Simulation summary

DFT-r2SCAN run on LaPd2Al3 (space group P6/mmm), Ni_Pd center, 1 out of 12 finished: electronic density of states near the Fermi level (within about 0.4 eV) = 0.469 states/eV per atom